{"compound": "(11-20) LuNaPo2 surface", "space_group": "R-3m, no. 166", "system": "8.8 Å film", "method": "HSE06", "mean distance to the nearest neighbour [Å]": 3.054, "distance between the film's outermost nuclei [Å]": 7.287, "shortest distance between two atoms [Å]": 2.974}
{"compound": "Tl2ReCl2Br4", "space_group": "C2/m", "system": "(001) surface, 17.7 Å film", "method": "HLE16", "remark": "not the ground state", "largest spin moment on one atom [μB]": 2.539}
{"compound": "Ir3Ge", "space_group": "I4/mcm", "system": "(101) surface, 4.4 Å film", "method": "PET-OMat-S (machine-learned potential)", "surface energy [J/m2]": 1.8}
{"compound": "InSbSnTe4", "space_group": "R3m, no. 160", "method": "mBEEF", "remark": "doubtful: it includes the strain energy of another functional's geometry", "formation energy [eV/atom]": -0.2}
{"compound": "ZnTiO3", "space_group": "Cmc21", "system": "(010) surface, 13.7 Å film", "method": "HISS", "electron affinity [eV]": 3.0}
{"compound": "MoW3", "space_group": "Fm-3m, no. 225", "system": "neutral W-site vacancy (VW) (next to 4 Mo and 4 W), 32-atom cell", "method": "PBEsol", "remark": "doubtful", "density of states within about 0.4 eV of the Fermi level [states/eV per atom]": 0.503}
{"compound": "(110) HgTe2Zn surface", "space_group": "I-42d, no. 122", "system": "8.9 Å film", "method": "r2SCAN+rVV10", "electron affinity [eV]": 3.8}
{"compound": "AsCNbZr", "space_group": "P-3m1, no. 164", "system": "neutral As antisite on the C site (AsC) (next to 6 Nb), 32-atom cell", "method": "HSE06", "density of states within about 0.4 eV of the Fermi level [states/eV per atom]": 0.217}
{"compound": "wurtzite-kesterite Ag2S4SiZn", "system": "Sb replacing Si (SbSi), 1 in 4", "method": "PBEsol+U", "net spin moment of the cell [μB]": 0.924, "largest spin moment on one atom [μB]": 0.143}
{"compound": "MoNi9Ti2", "space_group": "P4/mmm, no. 123", "system": "Ag replacing Ni (AgNi) (site 3 of 4), 1 in 36", "method": "r2SCAN+rVV10", "density of states within about 0.4 eV of the Fermi level [states/eV per atom]": 0.807, "spin polarisation near the Fermi level [%]": 38.18, "net spin moment of the cell [μB]": 9.445, "largest spin moment on one atom [μB]": 0.994}
{"compound": "Cd5SSe3Te", "space_group": "Pm, no. 6", "method": "PBEsol", "volume [Å³/atom]": 29}
{"compound": "(010) AsGa3InSb3 surface", "space_group": "Cm, no. 8", "system": "11.0 Å film", "method": "r²SCAN", "work function [eV]": 4.4}
{"compound": "(010) In2PdSr2 surface", "space_group": "C2/m, no. 12", "system": "8.8 Å film", "method": "r2SCAN+SOC", "work function [eV]": 3.1}
{"compound": "HPbOI", "system": "sheet", "method": "r²SCAN", "ionization energy [eV]": 6.0}
{"compound": "Ti2Mo5", "space_group": "R-3m", "method": "vdW-DF3-opt2", "density of states within about 0.4 eV of the Fermi level [states/eV per atom]": 0.792}
{"compound": "(001) InLiO6Si2 surface", "space_group": "C2/c, no. 15", "system": "10.1 Å film", "method": "PBEsol", "surface energy [J/m2]": 1.3}